Calculated properties

With r²SCAN, we obtain for an O atom (bonded to 1 In, 1 Ga and 2 Zn at 1.90 to 2.15 Å) in reduced-density amorphous InGaZnO4 (ρ = 5.24 g cm⁻³) (pristine structure from quench run 4) (remark: such values missed their lab check; a learned potential made the glass) a ¹⁷O quadrupole coupling C_Q (eQV_zz/h) of -2.52 MHz and a quadrupolar asymmetry parameter η_Q of 0.27.
Calculations on the aqueous reaction of H3PO4 with Si(NH2)3–NH2 (a molecular model of silicon nitride) to cleave the Si–N linkage (plus 3 explicit H2O, etchant conc. 1 M, proceeding associatively) with DLPNO-CCSD(T)/CBS//B3LYP-D4 plus ωB97M-V/SMD solvation (remark: this method missed its lab check; ωB97M-V's Si-N barriers are far below those from measured etch rates) yield an activation free energy at 25 °C (largest rise from the reactants or any earlier minimum) of 45.8 kJ/mol and a log10 of the pseudo-first-order Eyring rate constant per bond in s⁻¹ at 25 °C and 1 mol/L etchant of 4.8.
Calculations on fluorine interstitial migration in CoSi (#198) (p(HF) = p(H2) = 1 bar, assuming a dilute solution and no compound formation) with PBEsol + harmonic transition-state theory on rescaled r²SCAN geometries and vibrations (remark: not checked against measurements) yield a common logarithm of the permeability coefficient in atoms per metre per second at 100 °C of -65.0, a common logarithm of the permeability coefficient in atoms per metre per second at 400 °C of -28.1 and a common logarithm of the permeability coefficient in atoms per metre per second at 800 °C of -10.8.
Calculations on the complex formed by magnesium at the hafnium position and nitrogen at the oxygen position in baddeleyite-type HfO2 (lowest formation energy configuration for each q) with HSE06 (remark: not checked against measurements) yield a relaxation volume in charge state +2 with the Fermi level at the valence band maximum of 5.0 Å3 and a relaxation volume of the defect with charge +2, electron chemical potential at the CBM of 5.2 Å3.
With rev-vdW-DF2, we obtain for AlCl adsorbed on Ni(111) (A = 0.85 nm²) (remark: lies above a mixture of thinner and denser layers in rev-vdW-DF2) an eΦ at an adsorbate coverage of 2.4 per nm² of 5.77 eV and an average Bader charge per adsorbate at a coverage of 2.4 nm⁻² of 1.03 e.
With optB88-vdW//r²SCAN+rVV10, we obtain for Mo(CO)6 adsorbed on a full inhibitor layer of trimethylamine (bound by NMe3 → C3H8N* + ½ H2; 3.3 per nm²) on bare Mo(110) (1.54 nm² cell) (remark: not checked against measurements; it binds more strongly between the inhibitors) a non-dissociative adsorption energy (negative if bound) of -0.67 eV.
With transition-state theory on HSE06-D3(BJ)//r²SCAN+rVV10, we obtain for the reaction [C6H6N]* + Mo(CO)6 → [C6H6N]Mo(CO)5* + CO at a full inhibitor layer of aniline (bound by aniline + OH* → C6H6N* + H2O; 4.5 per nm²) on amorphous Al2O3 with 7.2 OH per nm² (1.11 nm² cell, gas at 10 Pa) (remark: not checked against measurements; from a constrained structure, not a true saddle; one patch of a glass that a learned potential made; the final products' energy is unknown; the slab has a lower form; with estimated vibrations) a common logarithm of the net per-site reaction rate in s⁻¹ at 150 °C, competition from other reactions ignored of -73.1, a common logarithm of the net per-site reaction rate in s⁻¹ at 250 °C, competition from other reactions ignored of -59.2 and a common logarithm of the net per-site reaction rate in s⁻¹ at 350 °C, competition from other reactions ignored of -49.7.
Calculations on an O atom (neighbours Ga at 1.85 Å (which has 4 O), In at 2.06 Å (4 O), In at 2.14 Å (5 O); 2.52 Å from the defect) at an O vacancy (charge 0; the missing O was bonded to 4 In; nearest metals In at 1.8 Å, In at 2.2 Å, In at 2.3 Å, In at 2.5 Å and In at 3.7 Å) in amorphous In-Ga-Zn-O (In:Ga:Zn = 5:1:3) with r²SCAN (remark: such values missed their lab check; a learned potential made the glass) yield a ¹⁷O quadrupole coupling C_Q (eQV_zz/h) of 6.33 MHz and a quadrupolar asymmetry parameter η_Q of 0.34.
With r²SCAN+rVV10, we obtain for oxygen-deficient tetragonal Hf0.5Zr0.5O2 (P42/nmc), 3.12% of O sites vacant with no charge compensation (in-plane lattice fixed to the polar phase's (111) plane at -2% biaxial strain, most stable orientation of this phase, one Hf16Zr16O62 special quasirandom structure) (remark: the tetragonal cell is distorted, and is tetragonal only on average; the atoms moved further after the cell was relaxed, which leaves some stress) a density of 8.337 g cm⁻³ and an effective frequency of the polar lattice vibrations of 218 1/cm.
Calculations on the gas-phase reaction SiCl2(SMe2) → SiCl2 + Me2S with PBE0-D3(BJ) (remark: not checked against measurements) yield a BDE_298 of 85.5 kJ/mol and a ΔS_rxn at 298 K and 1 bar of 154 J/(mol K).
Calculations on the complex formed by a gallium vacancy and hydrogen at an interstitial site in β-Ga2O3 (#12) (charge -1, at a 4-fold site of Ga, Cs symmetry, local vibrational mode: the highest of 2, mainly a stretch of O-H) with RPBE at r²SCAN's lattice yield a harmonic vibrational frequency of 3488 1/cm.
Calculations on a free-standing (111) nanofilm (thickness 0.62 nm) of NiSi2 (#225) (6 atomic layers thick, terminated on each side by Si 0.78 Å above the next Ni plane before relaxation, ordered top-side Cl adsorption at 8×10¹⁴ atoms/cm²) with RPBE on rescaled r²SCAN geometries yield a DOS(E_F) normalised by the number of atoms in the conductor of 0.527 states/(eV atom).
With HSE06 on r²SCAN geometries, we obtain for the recoil ejection of H from the surface of rearranged form of α-cristobalite SiO2(101) with NH2 (H recoil perpendicular to and away from the surface, outermost site, 1 H–N surface bond, cell area 1.63 nm², 0 K) (remark: not checked against measurements) a frozen-geometry removal energy E_rem of neutral H of 5.17 eV.
Calculations on ScCu2Si2 (#139) (r2SCAN-optimized geometry) with HSE06 + Boltzmann transport with a constant mean free path (remark: the same calculation in r2SCAN missed its lab check) yield an apparent carrier density 1/(e·abs(⟨R_H⟩)) at 295 K of 3.79 ×10²² cm⁻³ and a Hall mobility per nanometre of carrier mean free path (T = 295 K) of 0.892 cm²/(V s).
With RPBE//rev-vdW-DF2, we obtain for CH3CHCH* → CH3CCH* + H* on Co(0001) a forward activation barrier from the adsorbed reactant of 0.29 eV.
With r²SCAN+rVV10, we obtain for a coherent epitaxial Pt film on Rh(111) (2 monolayers) (remark: the slab's magnetism may be an artefact) a work function of 5.88 eV, a minimum first-layer–substrate Rh distance of 2.74 Å, a Bader partial charge per atom in the first layer of -0.04 e, an abs(μ_spin) per atom (Hirshfeld, top layer) of 0.00 μ_B and a d-band center of the top layer relative to the Fermi level of -2.51 eV.
Calculations on the gas-phase reaction SiI3OCH3 → SiHI3 + HCHO with transition-state theory on ωB97M-V//PBE0-D3(BJ) with Lindemann falloff (remark: this method missed its lab check on main-group rates) yield a log10 k (s⁻¹) at 300 °C in 100 Pa N2 of -16.8.
Calculations on Al0.75Sc0.25N (wurtzite), Si content 6.25% of cation sites, compensating cation vacancies 2.08% of cation sites (fully relaxed, one Al32Sc12Si3N48 SQS, uniform switching through the layered hexagonal (P6_3/mmc) structure) with HSE06 on r²SCAN+rVV10 geometries (remark: not checked against measurements) yield an energy barrier for polarization reversal of 136.4 meV per formula unit.
Calculations on selenium at the oxygen position in C-type Y2O3 with r²SCAN yield a no. of unpaired e⁻ (charge +6) of 0.0, a no. of unpaired e⁻ (charge +4) of 0.0, a no. of unpaired e⁻ (charge +2) of 0.0, a no. of unpaired e⁻ (charge +1) of 1 and a no. of unpaired e⁻ (charge 0) of 0.0.
Calculations on Si–O bond cleavage in Si(OSiH3)(OH)2-OSiH3 (a cluster model of SiO2) by HF together with H3O⁺ in aqueous solution (associative mechanism, 3 additional explicit waters, preformed etchant complex at 1 mol/L) with ωB97M-V/C-PCM//B3LYP-D4 (remark: this method missed its lab check) yield a ΔG(separated reactants → reactant complex) at 25 °C of 35.1 kJ/mol, a free energy of TS1 with respect to the isolated reactants at 25 °C (Si–F formation with 3 H transfers) of 78.0 kJ/mol, a Gibbs free energy at 25 °C of adduct intermediate Int1 referenced to the infinitely separated reactants of 22.2 kJ/mol, a ΔG of TS2 vs. separated reactants (H transfer, 25 °C) of 61.3 kJ/mol, a G(INT2, adduct) − G(separated reactants) at 25 °C of 53.5 kJ/mol and a ΔG(separated reactants → H-transfer TS3) at 25 °C of 52.8 kJ/mol.
With ωB97M-V//ωB97X-D3(BJ), we obtain for the gas-phase ion-pair formation e⁻ + 1,4-C6H4F2 → C6H4F⁺ (SMILES Fc1cc[c]cc1) + F⁻ + e⁻ (parent molecule: 1,4-difluorobenzene) (remark: not checked against measurements) a thermochemical threshold E_th(0 K) of 10.59 eV.
Calculations on an adlayer of atomic F on Co/Si-terminated CoSi2(110) (1.21 nm² cell) with rev-vdW-DF2 (remark: not checked against measurements; lies above a mixture of thinner and denser layers in rev-vdW-DF2) yield an average formation energy per adsorbate at a coverage of 4.9 nm⁻², relative to gas-phase F2 of -3.78 eV.
With HSE06, we obtain for sodium interstitial migration in cubic Sc2O3 (path: the lowest for long-range travel, charge +1) (remark: not checked against measurements) a migration energy ΔE_m of 1.53 eV, a pressure derivative of the migration barrier, dE_m/dP of 5.2 Å3, a strain derivative of the migration barrier for biaxial strain in the (001) plane (tensile positive), minimum over orientations of -114 meV/%, a rate of change of the diffusion barrier with equibiaxial tensile strain in the (001) plane, highest value over orientations of -20 meV/%, a minimum strain derivative of the migration barrier over orientations, uniaxial stress along [110] (tensile strain positive) of -101 meV/% and a largest (most positive) strain coefficient of the migration energy among orientations, under uniaxial tension along [110] of 30 meV/%.
Calculations on a free-standing (101) slab of tetragonal (P42/nmc) HfO2 with 6 cation layers (indexed to lattice parameters 3.6, 3.6 and 5.2 Å, clean slab, each 45 Å² surface cell containing 1 O vacancy and 2 Al on outermost-layer Hf sites) with one-shot HSE06 on r²SCAN+rVV10 orbitals and geometries (remark: the same calculation in r2SCAN+rVV10 missed its lab check; the doped film is only metastable; the doped film is only metastable with the dopants in the middle) yield an E(Al in the given layer) − E(Al at the film center) of -0.715 eV per Al.
With rev-vdW-DF2 on r²SCAN+rVV10 geometries, we obtain for the reaction Si-CH3 + NH3 → Si-NH2 + CH4 of one molecule with one Si-CH3 bond in methylated silica glass (SiCOH) with three Si atoms for every two methyl groups (simulation cell Si27C18O45H54) (scissile bond of 1.83 Å chosen to give a low-energy transition structure, attacked Si center bearing 3 O and 1 C, departing C bearing 3 H and 1 Si, angled 110°, 110° and 113° from that bond) (remark: not checked against measurements; the glass is a bond-switching model) a pre-reaction complex (PRC) formation energy from the free gas molecule and the empty glass host of 0.41 eV.
Calculations on an isolated Ta adatom at a close-packed step edge of W(110) with transition-state theory on PBEsol with r²SCAN+rVV10's prefactor (remark: the same calculation in r2SCAN+rVV10 missed its lab check on barriers) yield a ledge-diffusion hop rate per path along the step bottom at 25 °C of 0.12 s⁻¹, a ledge-diffusion hop rate per path along the step bottom at 100 °C of 56 s⁻¹, a ledge-diffusion hop rate per path along the step bottom at 250 °C of 59000 s⁻¹ and a ledge-diffusion hop rate per path along the step bottom at 400 °C of 2.8e+06 s⁻¹.
Calculations on a free-standing (11-20) film of 10 cation layers cut from wurtzite (P63mc) ZnO (with 1 HF taken up on each face per 29 Å² cell) with r²SCAN+rVV10 (remark: not checked against measurements; sensitive to the arrangement of H) yield an abs(E_vac(top face) − E_vac(bottom face)) of 0.01 eV and a change in ionization potential relative to the bare film (from the bulk VBM, averaged over both surfaces) of 0.87 eV.
Calculations on the gas-phase dissociative electron attachment e⁻ + WCp → W⁻ + Cp with PBE0-D3(BJ)//ωB97X-D3(BJ) (remark: not checked against measurements; a ground state's spin is unsure; a structure keeps a stray imaginary mode) yield a thermochemical threshold E_th(0 K) of 2.55 eV.
With optB88-vdW//rev-vdW-DF2, we obtain for c-[C(CH(CH2)(CH3))CHCHC(CH3)CHCH]* → c-[C(C(CH2)(CH3))CHCHC(CH3)CHCH]* + H* on Ru(10-15) (remark: not checked against measurements) a ΔE of reaction with adsorbates at infinite separation of -0.61 eV.
Calculations on the band of the antisymmetric N-H stretch of weakly hydrogen-bonded NH2 bonded to Si (4 modes per cell) at the reacting site before the step N-H* + SiMe3(NMe2) → N-SiMe2(NMe2)* + CH4 on β-Si3N4(0001) with 6.0 NH2 and 6.0 NH per nm² (1.5 nm² cell) with r²SCAN+rVV10 yield an average length of the stretching bonds of 1.011 Å, a Cartesian interatomic force constant along the bond of 41.8 eV/Å² and a H···N hydrogen-bond length of 2.24 Å.
With PBEsol, we obtain for YNi2Ge2 (#139) (remark: not checked against measurements) a λ_ep of 0.438, a transport electron-phonon coupling constant λ_tr along a of 0.517, a transport electron-phonon coupling strength λ_tr for current along c of 0.427 and an Allen-Dynes logarithmic average phonon frequency of 12.7 meV.
Calculations on a rutile cell of 16 TiO2 formula units with 2 Ti replaced with Al and 1 O atom removed (lowest-energy configuration found, (001) film under +1% biaxial strain, space group Cm, ideal rutile axes with a ≤ b, single domain at 0 K and constant strain) with PBEsol (remark: the same calculation in r2SCAN+rVV10 missed its lab check; the rutile cell can't hold a distortion that may lower it; functionals disagree on whether it's polar; seems to include a switch that may be irreversible; the cell is polar, so this may be a frozen ferroelectric's response; r2SCAN+rVV10 missed a lab check of how strain shifts anatase's soft mode; undoped rutile TiO2 comes out much too soft) yield a change in out-of-plane polarization from 0 to 1 MV/cm, for the softer sign of the field of 40.40 μC/cm² and a stored energy density U (E = 1 MV/cm, out of plane, softer polarity) of 4.35 J/cm³.